Calculated properties

CdTe–Cd0.1875Mg0.8125Se0.375Te0.625 heterointerface on CdTe(001) by HSE06+SOC -> conduction band offset (Cd0.1875Mg0.8125Se0.375Te0.625 relative to CdTe) 0.490 eV, valence band offset (CdTe relative to Cd0.1875Mg0.8125Se0.375Te0.625) 0.570 eV, computed bandgap of CdTe 1.27 eV, computed bandgap of Cd0.1875Mg0.8125Se0.375Te0.625 2.33 eV
In0.3125Al0.6875As0.375Sb0.625–In0.375Al0.625As0.4375Sb0.5625 heterointerface on InP(001) by HSE06+SOC -> conduction band offset (In0.375Al0.625As0.4375Sb0.5625 relative to In0.3125Al0.6875As0.375Sb0.625) -0.0272 eV, valence band offset (In0.3125Al0.6875As0.375Sb0.625 relative to In0.375Al0.625As0.4375Sb0.5625) 0.0976 eV, computed bandgap of In0.3125Al0.6875As0.375Sb0.625 1.17 eV, computed bandgap of In0.375Al0.625As0.4375Sb0.5625 1.24 eV
film of TmAu(100) (Pm-3m) on SnO2(100) (P42/mnm), lattice match 2 by r2SCAN+rVV10 -> shortest distance across the interface 2.01 Å, interface dipole barrier -2.26 eV
AuCr in contact with a-HfO2 by r2SCAN (remark: a learned potential made the glass; this method failed a lab check: effective work function on HfO₂) -> effective work function (EWF) 4.22 eV
film of NaBr(100) (Fm-3m) on CdSe(10-10) (P63mc) by r2SCAN+rVV10 -> interfacial work of separation 0.253 J/m2, shortest distance across the interface 2.80 Å, interface dipole barrier -0.785 eV
Cd3GeO5 [P21], carriers: electrons by HSE06 (remark: or more) -> smallest HSE06 direct gap between the first and second conduction bands near the band edge 3 eV
film of W(111) (Im-3m) on BN(0001) (P63/mmc) by r2SCAN+rVV10 (remark: this method failed a lab check: work of separation) -> interfacial work of separation 0.467 J/m2
film of W(110) (Im-3m) on MnIr(112) (P4/mmm) by r2SCAN+rVV10 -> interfacial work of separation 4.77 J/m2, shortest distance across the interface 2.45 Å, CPD 0.754 eV